Calculations on AuGe2Te2 (C2/c) with r²SCAN+rVV10 yield a mean atomic volume of 25.7 Å³/atom.
With DFT-r2SCAN, we obtain for AgSO4 (P-1) a ΘCW of -226 K.